Crystal; Space group; Case; Theory; Remark; Result
AgAuCuIn; Pmm2; 1 + 1 superlattice; MS2; doubtful: it includes the strain energy of another functional's geometry; E_form -0.03 eV atom⁻¹
monoclinic zinc tin selenide ZnSnSe₂; Pm, no. 6; -; DFT-PBE; -; calculated band-gap energy 0.17 eV